{"compound": "unsupported 6-cation-layer Hf0.5Zr0.5O2 (-111) slab cleaved from the monoclinic P21/c phase", "system": "Hf and Zr in alternate planes, with 2 H2O taken up on each face, doped with 1 Ge for Hf per 44 Å² cell, dopants in the second cation layer at the face with the higher vacuum level before doping", "method": "LDA on r2SCAN+rVV10 geometries", "remark": "the same calculation in r2SCAN+rVV10 missed its lab check", "energy change on moving Ge from the film's middle to the site, negative if favorable [eV per Ge]": -0.124}